Q: What does r2SCAN on HSE06 geometries give for a silicon–oxygen divacancy (V_Si–V_O) in α-quartz SiO2 [P3221] (charge +1, spin 1/2, about C1 symmetry, nucleus: O with 2 Si at 1.59 to 1.64 Å, 3.52 Å from the atom with the most spin) (remark: this charge is never the stable one; in a test radical the isotropic part was over 25% off the all-electron value)?
A: The isotropic ¹⁷O hyperfine constant A_iso is -7.79 MHz and the A_dip(¹⁷O) (A∥ = A_iso + 2A_dip) is -8.65 MHz.

Q: What does binary-encounter-Bethe (BEB) theory on Hartree-Fock orbitals with an ωB97M-V threshold give for gaseous Rh(hfac) (name: (hexafluoroacetylacetonato)rhodium) (remark: not checked against measurements; Hartree-Fock's electronic state may differ from DFT's; a ground state's spin is unsure)?
A: The kiz (Maxwellian, Te = 2 eV) is 2.8e-16 m³/s, the kiz (Maxwellian, Te = 3 eV) is 2.3e-15 m³/s, the kiz (Maxwellian, Te = 5 eV) is 1.6e-14 m³/s and the kiz (Maxwellian, Te = 10 eV) is 1e-13 m³/s.

Q: What does transition-state theory on HSE06-D3(BJ)//r2SCAN+rVV10 give for the reaction RuCpEt(CO)2 → Ru(C5H5)Et(CO)* + CO (RuCpEt(CO)2 = dicarbonyl(cyclopentadienyl)(ethyl)ruthenium) at a full inhibitor layer of acetylacetone (enol) (bound by Hacac + NH2* → C5H7O2* + NH3; 3.4 per nm²) on a-Si3N4 with 4.3 NH2/nm² and 4.3 NH/nm² (1.16 nm² supercell, gas pressure 10 Pa) (remark: not checked against measurements; a structure isn't fully relaxed; from a constrained structure, not a true saddle; its edge-sharing tetrahedra may be unusually reactive; one patch of a glass that a learned potential made; the final products' energy is unknown; the slab has a lower form; with estimated vibrations)?
A: The lg(r_net / s⁻¹) per site, competing pathways excluded, T = 150 °C is -85.4, the lg(r_net / s⁻¹) per site, competing pathways excluded, T = 250 °C is -69.2 and the lg(r_net / s⁻¹) per site, competing pathways excluded, T = 350 °C is -58.2.

Task: estimate the rev-vdW-DF2 result for the reaction Zn(C2H5)(hfac)* → Zn(C2H5)* + hfac* on Rh(111) (hfac: hexafluoroacetylacetonate).
Answer: r(Zn···O) of the scissile bond in the transition structure 2.70 Å, rigid-slab imaginary frequency at the first-order saddle point, given as a positive number 28 cm⁻¹, Bader charge on the adsorbate in the transition state (net) -0.72 e and E_ZPE(TS) − E_ZPE(IS) 0.00 eV

Q: What does rev-vdW-DF2//r2SCAN+rVV10 give for the reaction CH3* + H* → CH4(g) (recombinative desorption) at two neighbouring top atoms (Ga-CH3 and Ga-H) on otherwise hydrogen-passivated GaN(0001) with an in-plane strain of +1.5% (θ(H) = 3/4, in-plane cell area 1.08 nm²) (remark: r2SCAN+rVV10 missed its lab check on barriers)?
A: The activation energy Ea is 2.32 eV and the reverse activation barrier measured from the adsorbed final state is 0.68 eV.

Q: What does RPBE//r2SCAN+rVV10 give for isopropoxodimethylaluminium adsorbed on bare cobalt(0001) (supercell area of 0.84 nm²) (remark: not checked against measurements)?
A: The adsorption energy of the intact molecule, negative when bound is -0.03 eV.

Task: estimate the optB88-vdW//r2SCAN+rVV10 result for the reaction Ru(EtCp)2 → C14H17Ru* + H* (by C-H scission; Ru(EtCp)2 = bis(ethylcyclopentadienyl)ruthenium) at a full inhibitor layer of hexanethiol (bound by HexSH → C6H13S* + ½ H2; 6.1 per nm²), less one molecule per cell, on bare copper(111) (supercell area of 1.48 nm²) (remark: not checked against measurements; the inhibitors move aside, over an unknown barrier).
Answer: ΔE, separated reactants → adsorbed products 2.04 eV

Q: What does PBE0-D3(BJ)//ωB97X-D3(BJ) give for the gas-phase dissociation Co(SiH3)(CO)2 → Co(CO)2 + SiH3 (remark: not checked against measurements; the double hybrid and the other functionals disagree; a ground state's spin is unsure)?
A: The energy required to break the bond at T = 0 K is 1.92 eV.

Q: What does DFT (r2SCAN) give for a Ga atom (bonded to 4 O; 3.08 Å from the defect) at an O vacancy holding one H (charge +1; as H on metal; the missing O was bonded to 2 Ga and 1 Zn; nearest metals Ga at 1.9 Å, Zn at 2.7 Å, Ga at 3.1 Å, Zn at 3.2 Å and Ga at 3.3 Å) in underdense amorphous InGaZnO4 of density 5.24 g/cm³ (remark: such values missed their lab check; a learned potential made the glass)?
A: The nuclear quadrupole coupling constant C_Q of ⁷¹Ga is -20.6 MHz and the electric field gradient asymmetry parameter is 0.49.

Q: What does PW6B95-D3(BJ)//ωB97X-D3(BJ) give for the homogeneous gas reaction in which Mo(C6H6)(CO)2 oxidatively adds NH3 to afford MoH(C6H6)(NH2)(CO)2 (remark: the same calculation in ωB97M-V missed its lab check on activation energies)?
A: The singlet TS enthalpy relative to isolated reactants (T = 298 K) is 42.6 kJ mol⁻¹.

Task: estimate the harmonic transition-state theory on RPBE//rev-vdW-DF2 result for the dissociation of adsorbed CH3OH into adsorbed CH3O and H on Ru(0001) with 1.3 preadsorbed ethylbenzene molecules per nm² (1.59 nm² cell, PhEt: ethylbenzene) (remark: any barrier to entering the layer is left out).
Answer: log10(sr) at 300 °C, with sr the reactive sticking coefficient without blocking by the layer -8.8

Task: estimate the DFT (r2SCAN) result for Mn-segregated Ru(0001)/3C-SiC(111) coincidence interface, Si-terminated (solute occupying the most open Ru site, one per 0.76 nm², surface cells matched 4:3, rotated by 30°, SiC strained 1.4% and 1.4%) (remark: not checked against measurements; an idealized interface, with no sites tried inside the SiC).
Answer: dopant or impurity segregation energy, bulk Ru substitutional site as zero (negative if trapped) -0.54 eV